Sr2CaLaIr (#123)
functional: GGA-PBEsol
formation enthalpy: -0.2 eV/atom

HfZrCSb (#186)
functional: PET-OMat-S (machine-learned potential)
remark: without LO-TO splitting
top zone-centre optical mode: 544 cm⁻¹